First-principles data

In2CrF6 (P-1) | r²SCAN+U | electron density of states mass 1.1 m_e | effective density of conduction states at 300 K 2.8e+19 per cm³ | distance to the next conduction band of its spin 0.33 eV | hole mass 9.4 m_e | hole density of states mass 10 m_e | effective density of valence states at 300 K 8.1e+20 per cm³